Simulation summary

1. wurtzite zinc(II) oxide (P6_3mc), Mo substitutional on Zn, charge +3, spin 1/2, about Cs symmetry, nucleus: Zn with 4 O at 1.90 to 2.20 Å, 3.12 Å from the atom with the most spin, mean of 2 alike: HSE06 (remark: the isotropic part lacks core polarization) ⁶⁷Zn HFC tensor eigenvalue of least magnitude 13.8 MHz, ⁶⁷Zn principal hyperfine coupling constant (intermediate in magnitude) 13.9 MHz, principal component of A(⁶⁷Zn) with the largest absolute value 15.1 MHz